{"compound": "Cu3SbTe4(100) surface", "space_group": "I-42m, No. 121", "system": "15.1 Å slab", "method": "r²SCAN", "mean distance to the nearest neighbour [Å]": 2.564, "distance between the film's outermost nuclei [Å]": 14.90, "shortest distance between two atoms [Å]": 2.482}
{"compound": "CdHg3Te5Zn", "space_group": "C2, No. 5", "method": "r²SCAN", "lattice constant a [Å]": 6.460, "lattice constant b [Å]": 32.54, "lattice constant c [Å]": 4.566}
{"compound": "Fe4WZn", "space_group": "F-43m, No. 216", "system": "cobalt at the iron position, substitution level 1/16", "method": "PBEsol+DMFT", "largest lasting moment of a d shell in the paramagnet [μB]": 0.953, "largest instantaneous moment of a d shell [μB]": 1.996}
{"compound": "CuGe2SrZn", "space_group": "P4/nmm, No. 129", "method": "MACE-MPA-0 (machine-learned potential)", "bulk modulus [GPa]": 59}
{"compound": "Mg5Zr4(100) surface", "space_group": "I4/mmm, No. 139", "system": "9.8 Å slab", "method": "WC", "calculated band gap [eV]": 0.0}
{"compound": "Al4As4GaP(010) surface", "space_group": "Cm, No. 8", "system": "8.0 Å slab", "method": "HISS", "calculated smallest direct gap [eV]": 2.184}
{"compound": "Ti3Bi", "space_group": "C2/c", "method": "HISS", "density of states within about 0.4 eV of the Fermi level [states/eV per atom]": 0.607}
{"compound": "AgAl3", "space_group": "P4/nmm", "system": "(101) surface, 11.3 Å film", "method": "HLE17", "work function [eV]": 4.9}
{"compound": "NiPdSb(110) surface", "space_group": "F-43m, No. 216", "system": "4.1 Å slab", "method": "r2SCAN+rVV10", "surface energy [J/m2]": 1.4}
{"compound": "ErOs2Si2", "space_group": "I4/mmm, No. 139", "method": "r²SCAN", "calculated band gap [eV]": 0.0}
{"compound": "SnGe9", "space_group": "Imm2", "system": "neutral Ge vacancy (site 5 of 5), 30-atom cell, Ge-rich", "method": "PBEsol", "remark": "doubtful: it relaxed to a cell whose proportions differ from the given one's by over 8%", "formation energy [eV]": 2.4}
{"compound": "CFLaN2(100) surface", "space_group": "Cmcm, No. 63", "system": "3.8 Å slab", "method": "HSE06", "remark": "doubtful", "electron affinity [eV]": 2.6}
{"compound": "MgNb2O6", "space_group": "P21/c, No. 14", "system": "neutral vacancy on the oxygen sublattice (site 3 of 3), 36-site supercell, all Δμ = 0 relative to the elemental phases", "method": "PBEsol", "formation energy [eV]": 5.9}
{"compound": "Mg2SnSiP4", "space_group": "I-4", "method": "LDA", "calculated band gap [eV]": 1.6}
{"compound": "GaInTe2", "space_group": "P-3m1, No. 164", "system": "sheet, 2-layer", "method": "HSE06+D3", "electron affinity [eV]": 3.8}
{"compound": "GeO4Sn", "space_group": "Pmmm, No. 47", "system": "bismuth at the tin position (site 2 of 2), substitution level 1/6", "method": "r²SCAN", "lattice constant a [Å]": 3.072, "lattice constant b [Å]": 6.539, "lattice constant c [Å]": 6.596, "mean distance from the doped site to its 6 nearest neighbours [Å]": 2.123, "change in volume per atom [%]": 2.596}